hybrid DFT (HSE06) predicts that an O dopant on a N site neighboring antisite N on the B sublattice in h-BN [P6₃/mmc, hexagonal] (at the measured lattice, charge 0, spin 1/2, about Cs symmetry, nucleus: B with 3 N at 1.44 to 1.45 Å, 3.25 Å from the atom with the most spin) (remark: in a test radical the isotropic part was over 25% off the all-electron value) has a principal ¹¹B hyperfine coupling constant of smallest magnitude of -0.60 MHz, a principal ¹¹B hyperfine coupling constant with the second-largest absolute value of -0.76 MHz, a largest-magnitude principal value of the ¹¹B hyperfine tensor of 1.16 MHz and a part of the ¹¹B hyperfine constant a_iso due to core-electron spin polarization of -0.14 MHz.